First-principles data

| Compound | System | Method | Remark | Result |
|---|---|---|---|---|
| dimerized Ge(100)-(2×1) with one terminal Ge-H bond per dimer atom | etch step (*Ge)2(*GeH)GeH + H2O(g) → (*Ge)2GeH(OH) + *GeH2 (H2O breaking the Ge-Ge dimer bond), periodic slab with a lateral area of 1.28 nm² | r2SCAN+rVV10 | - | Ge-O distance at the transition state (a bond that the reaction forms) 2.20 Å; Ge-H distance at the transition state (a bond that the reaction forms) 2.37 Å; oxygen–hydrogen separation in the transition state for the bond that breaks 0.99 Å; TS bond distance of the Ge–Ge bond cleaved in the reaction 3.21 Å |
| Si0.5Ge0.5(100)-(2×1), with one H on each dimer atom | etch step (*Ge)2(*SiH)GeH + H2O(g) + H2O(g) → (*Ge)2(*SiH)Ge(OH) + H2(g) + H2O(g) (H2O replacing H, with a second H2O as the proton's relay), 1.22 nm² cell | r2SCAN+rVV10 | one random arrangement of the alloy | interatomic Ge-O distance in the activated complex (bond made by the reaction) 1.94 Å; interatomic O-H distance in the activated complex (bond made by the reaction) 1.15 Å; H-H distance at the transition state (a bond that the reaction forms) 1.11 Å; O-H distance at the transition state, a bond that the reaction breaks, shorter of two 1.15 Å; O–H distance at the saddle point, longer of two bonds broken by the reaction 1.27 Å; interatomic Ge-H distance in the activated complex (bond cleaved by the reaction) 1.84 Å |